Simulation summary

| compound | symmetry | system | method | remark | density of states within about 0.2 eV of the Fermi level [states/eV per atom] |
|---|---|---|---|---|---|
| Pb8Te (001) | I4/mmm | 7.5 Å thick film | HSE06 | doubtful | 0.622 |
| BaNi3 (11-20) | R-3m | 8.1 Å thick film | r2SCAN+rVV10 | doubtful: the cells may be in different spin or electronic states, so their differences needn't come from the stated change | 1.252 |
| BiGaGe2 (110) | I-42d | 6.4 Å thick film | TM | doubtful | 0.341 |
| La2IrPd | Fm-3m | (110) surface, 5.0 Å film | PBEsol | - | 0.595 |
| AuBiMg2Pd4 (11-20) | R-3m | 11.3 Å thick film | MVS | - | 0.411 |
| NSc6Sn2 (111) | Fm-3m | 15.4 Å thick film | r²SCAN | - | 1.164 |
| Zr3Ti2Zn | - | (110) film, about 9 Å thick | vdW-DF3-opt1 | - | 1.468 |
| PdSn2SrZn | - | (100)-oriented film, thickness: approx. 9 Å, indexing: ordered cell, substitution: Pt for outermost Pd | PBEsol | doubtful | 0.568 |
| MgRh5Zr4 (101) | P4/mmm | 12.7 Å thick film | r2SCAN+rVV10 | - | 0.717 |
| SbTi5 (010) | Cmmm | 13.0 Å thick film | LDA | - | 1.673 |
| AlBaSi2Zn (100) | I-4m2 | 4.4 Å thick film | r2SCAN+SOC | - | 0.778 |
| WZnAl2 | I-4m2 | (100) surface, 5.5 Å film | SCAN+rVV10 | - | 0.774 |